| Formula | Space group | System | Theory | Remark | Result |
|---|---|---|---|---|---|
| 8-formula-unit anatase TiO₂ cell containing 2 substitutional Al_Ti and 2 interstitial Li_i | - | lowest-energy arrangement identified, zero stress, space group P4̄m2 | r²SCAN+rVV10 | not checked against measurements | average Ti–ligand bond length 1.948 Å; shortest Ti bond length 1.926 Å; effective coordination number (ECoN) of Ti 6; maximum displacement of titanium atoms from their ideal sites 0.02 Å; average Al–ligand bond length 1.905 Å; shortest Al bond length 1.887 Å |
| clean Ti(0001) | - | etch step CCl4(g) → CCl (on 4 Ti) + 3 Cl (each on 3 Ti) (CCl4 breaking its C-Cl bond), 1.19 nm² supercell | r²SCAN+rVV10 | not checked against measurements; r2SCAN+rVV10's magnetism here may be an artefact | ΔE from the separated reactants to the product -11.77 eV |
| AlCl₃ on the Al/Ni-terminated (110) surface of NiAl | - | - | detailed balance with unit sticking on optB88-vdW//rev-vdW-DF2 | the same calculation in rev-vdW-DF2 missed its lab check on binding energies | log10 of the desorption rate constant in s⁻¹ at 200 °C -1.4; log10 of the desorption rate constant in s⁻¹ at 300 °C 1.6; log10 of the desorption rate constant in s⁻¹ at 400 °C 3.7 |
| N₂O adsorbed on Ru(0001)-(2×2)-O with 0.25 ML O in hcp hollows | - | adsorbed without dissociation, 0.99/nm² | r²SCAN+rVV10 | at best metastable, as a reacted form is lower in r2SCAN+rVV10 | Q_Bader(adsorbate), net -0.11 e; adsorbate-induced work-function shift, Δφ -0.22 eV |
| interstitial H impurity at the asymmetric Σ75 grain boundary (3 4̄ 0)/(2 1̄1 10) of bcc Mo, misorientation angle 52.2° | - | position 24 in the MLIP stability order of 210 sites (most stable = 1), coverage of 0.67 solute atoms per nm² | DFT-PBEsol | not checked against measurements | E_seg relative to the most stable site in bulk Mo (negative if bound) -0.67 eV |
| splitting of CHNCH* into HCN* + CH* on the mixed aluminum/cobalt-terminated CoAl(110) surface | - | - | RPBE//rev-vdW-DF2 | - | activation barrier relative to the adsorbed reactant 0.40 eV |
| clean Ir(111) | - | surface Ir atom (bonded to H and 9 Ir; 0.1 Å above the adsorbate-free surface's top heavy atom) beside the adsorbed product of the step NH3 → NH2* + H* (NH3 dissociates at a bond to H), surface coverage 0.98 nm⁻² | r²SCAN ΔSCF on r²SCAN+rVV10 geometries | the product may have lower forms | Fermi-referenced Ir 4f7/2 XPS binding energy calibrated to a single measured peak 60.57 eV; XPS chemical shift of Ir 4f7/2 from the substrate component -0.24 eV; initial-state component of the Ir 4f7/2 binding energy shift with respect to the substrate line -0.42 eV; final-state component of the Ir 4f7/2 CLS (referenced to the substrate line) 0.18 eV |
| gaseous Ru(tBu-dad) | - | name: (1,4-di-tert-butyl-1,4-diazabutadiene)ruthenium | ωB97X-D3(BJ) | a ground state's spin is unsure | Hirshfeld charge of the ruthenium atom 0.22 e; Hirshfeld charge on the 1,4-di-tert-butyl-1,4-diazabutadiene ligand -0.21 e; unpaired spin population on ruthenium from Hirshfeld analysis 1.43; Hirshfeld spin population on the 1,4-di-tert-butyl-1,4-diazabutadiene ligand 0.57 |
| CaHgPb | P63/mmc | r2SCAN structure | HSE06 + Boltzmann transport with a constant mean free path | not checked against measurements | transverse ordinary magnetoresistance Δρ/ρ_0 (three-axis mean, B × mean free path = 100 T·nm) 2.9 %; transverse ordinary magnetoresistance Δρ/ρ_0 (three-axis mean, B × mean free path = 1000 T·nm) 57 %; longitudinal orbital MR ratio [ρ(B) − ρ(0)]/ρ(0) at Bℓ = 100 T nm, three-axis mean 0.82 %; longitudinal orbital MR ratio [ρ(B) − ρ(0)]/ρ(0) at Bℓ = 1000 T nm, three-axis mean 11 % |
| lone Ag atom adsorbed on Cl-covered Si(100)-2×1 (two Cl per dimer, one on each Si atom) | - | - | rev-vdW-DF2 | the same calculation in r2SCAN+rVV10 missed its lab check on metal adatoms | adatom adsorption energy E_ads (gas-phase atom as zero, negative if bound) -1.167 eV |
| reactant complex of the gas-phase reaction Al(CH3CH(CH3)O)(CH3)2 + Si(O)(OSiH3)3 → Al(CH3CH(CH3)O)(CH2)(CH3) + Si(OH)(OSiH3)3 | - | doublet; second reactant: a molecular model of a non-bridging oxygen, which is an Si-O radical; surface modeled: silica | ωB97X-D3(BJ) | - | C–H distance (bond broken in the reaction) 1.09 Å; carbon-hydrogen bond order from Mayer analysis for the bond that the reaction breaks 0.93; d(O–H) for the bond formed by the reaction 2.97 Å; MBO(O–H) for the bond formed during the reaction 0.00 |
| amorphous Ga₂O₃ | - | O atom (bonded to 4 Ga; 2.65 Å from the defect) at interstitial H (charge -1; as H on metal; nearest metals Ga at 1.6 Å, Ga at 2.0 Å, Ga at 2.7 Å, Ga at 2.8 Å and Ga at 3.2 Å) | DFT-r2SCAN | such values missed their lab check; a learned potential made the glass; usually not the lowest form at this charge; the sign means little, as η is near 1 | C_Q (e²qQ/h) of ¹⁷O -2.88 MHz; EFG tensor asymmetry 0.96 |